First-principles data

Within r2SCAN on r2SCAN+rVV10 geometries, a surface C atom (bonded to 3 C, and to O of the adsorbate; 0.1 Å above the adsorbate-free surface's top heavy atom) beside reacted EtOH (split into C2H5O (on C) and H (on C)) on bare diamond(100), with symmetric dimers (2×1) (coverage 0.99 per nm²) (remark: other products may be lower) is found to have a ground-state Bader charge of C of 0.60 e and an atoms-in-molecules (AIM) charge on C with the core vacancy present and its charge counted of -0.42 e.
A surface O atom (bonded to 2 Ta, and to Al of the adsorbate; 1.7 Å below the adsorbate-free surface's top heavy atom) beside the adsorbed product of the step O-AlMe(OiPr)* + H2O → O-Al(OH)(OiPr)* + CH4 (earlier: AlMe2(OiPr) monomer binds at O-H and loses Me as CH4) on amorphous Ta2O5 with 4.7 OH groups/nm² (surface concentration Γ = 0.79 nm⁻²) was studied in r2SCAN on r2SCAN+rVV10 geometries (remark: one small patch, and a learned potential made the glass; the surface is metastable, as it has a lower form; the product may have lower forms), where its ground-state Bader charge of O equals -1.38 e and its atoms-in-molecules (AIM) charge on O with the core vacancy present and its charge counted equals -0.83 e.
Within PBEsol on r2SCAN geometries, dissolved Si in hafnium carbide (Fm-3m, no. 225) (chemical potentials bounded by the elemental phases or spontaneous vacancy formation, competing compounds not considered) (remark: the same calculation in r2SCAN missed its lab check) is found to have an activation energy for C-vacancy-mediated diffusion at equilibrium under Hf-rich conditions, referenced to the most stable site of 2.88 eV and an equilibrium activation energy for diffusion by the C vacancy mechanism, relative to its most stable site (C-rich limit) of 4.10 eV.
One impact of a neutral 35 eV Ar atom on reconstructed clean β-Si3N4(0001) (perpendicular impact, aimed 1.78 Å laterally from a N atom 0.8 Å beneath the top and 0.46 Å from a Si atom 1.9 Å beneath the top, 0 K slab, at the instant of greatest force on the projectile) was studied in r2SCAN+rVV10 on r2SCAN geometries (remark: not checked against measurements; one trajectory, not a mean), where its P.E. w.r.t. the resting slab and a non-interacting projectile equals 18.87 eV.
Within PBEsol on r2SCAN geometries, vacancy-assisted Ni migration in iridium monosilicide (Pnma, no. 62) (Si-substitutional, in a pair with V_Si, axes chosen so that c > a > b) (remark: the same calculation in r2SCAN missed its lab check; an upper bound) is found to have a diffusion activation energy at constant vacancy concentration of 0.37 eV.
Within DD-RSH-CAM, C incorporated on the Mg sublattice (C(Mg)) in rutile magnesium fluoride (remark: the host's gap may be too wide) is found to have a trap level E_t − E_v (+1/+2) of 8.04 eV, a trap depth E_c − E_t (+1/+2) of 6.18 eV, a trap level E_t − E_v (0/+1) of 8.57 eV, a trap depth E_c − E_t (0/+1) of 5.64 eV, a trap level E_t − E_v (-1/0) of 8.88 eV and a trap depth E_c − E_t (-1/0) of 5.34 eV.
A Zn atom (bonded to 4 O; 3.60 Å from the defect) at an O vacancy (charge 0; the missing O was bonded to 4 Zn; nearest metals Zn at 1.2 Å, Zn at 1.5 Å, Zn at 2.6 Å, Zn at 3.0 Å and Zn at 3.0 Å) in amorphous In-Zn-O with In:Zn = 1:3 was studied in r2SCAN (remark: such values missed their lab check; a learned potential made the glass; it may ionize in a larger cell; includes a lasting rearrangement of the glass), where its ⁶⁷Zn quadrupolar coupling constant C_Q equals 16.5 MHz and its EFG asymmetry parameter η equals 0.86.
Within PBEsol on r2SCAN geometries, P_i in amorphous Ta50Si20N30 (geometry-optimized from the largest cavities, site average) (remark: the same calculation in r2SCAN missed its lab check; a learned potential made the glass; the glass settled further at some sites; single hops understate the barrier to diffusion) is found to have a single-hop diffusion barrier, easiest hop of 1.43 eV and a solution energy at the saddle point of the lowest-barrier hop, relative to bulk P of 1.24 eV.
The reaction Si2H6(g) → SiH3* + SiH3* (dissociative adsorption; SiH3 goes to the Sb atom and SiH3 to the Al atom) at two bonded surface atoms (bare Al and bare Sb) on bare AlSb(110) (1.61 nm² slab cell) was studied in ωB97M-V//r2SCAN+rVV10 (remark: not checked against measurements), where its E_ads before reaction (negative = bound) equals -0.76 eV and its reaction energy ΔE, separated reactants → product equals -0.96 eV.
Within DD-r2SCAN, the B-Li pair (B(Ga)–Li(Ga)) in wurtzite gallium nitride (μ_tot(q = 0) = 0 μB, μ_tot(q = -1) = 1 μB) (remark: the same atoms are lower as another defect) is found to have a trap level E_t − E_v (-1/0) of 0.71 eV and a trap depth E_c − E_t (-1/0) of 2.98 eV.
Within DD-r2SCAN, Sc on Al's site next to interstitial H in wurtzite AlN (P63mc) (net spin 0 μB at charge +1 and 1 μB at charge 0, in a metastable form at charge 0) (remark: one charge is never the lowest (negative U)) is found to have a mass-weighted lattice relaxation ΔQ between the +1 and 0 charge states of 1.75 amu^½ Å and a largest single-atom relaxation between charge states +1 and 0 of 0.18 Å.
The reaction GaCl3(g) + H* → GaCl2* + HCl(g) (exchange with a surface group; the two bonds swap partners) at a surface Ge atom on hydrogen-covered germanium (110) surface (1.36 nm² slab cell) was studied in ωB97M-V//r2SCAN+rVV10 (remark: not checked against measurements), where its energy barrier measured from the adsorbed state equals 1.62 eV, its E_TS relative to separated reactants equals 0.98 eV, its activation energy of the reverse reaction starting from the adsorbed products equals 1.13 eV and its energetic span δE, max(E_j − E_i) with state j after state i, desorption included equals 1.62 eV.